DFT results

amorphous SiO<sub>2</sub> with 4.1 OH per 100 Å² of surface, reaction Ru(chd)(CO)3 → Ru(chd)(CO)2* + CO (Ru(chd)(CO)3 = tricarbonyl(1,3-cyclohexadiene)ruthenium) at a full inhibitor layer of bis(dimethylamino)dimethylsilane (bound by SiMe2(NMe2)2 + H* → SiC4H12N* + C2H7N; 2.1 per nm²), simulation cell cross-section 1.45 nm² | rev-vdW-DF2//r2SCAN+rVV10 (remark: not checked against measurements; one patch of a glass that a learned potential made; the slab has a lower form) | E<sub>TS</sub> − E(separated reactants) 1.71 eV | surface reaction barrier starting from the adsorbed state 2.39 eV | inhibitor-induced shift in transition-state energy (inhibited minus uninhibited surface, each at its best site) 0.71 eV | ΔE<sub>rxn</sub> (separated reactants → adsorbed products) 1.37 eV | reaction energy from the separated reactants to the separated products 1.39 eV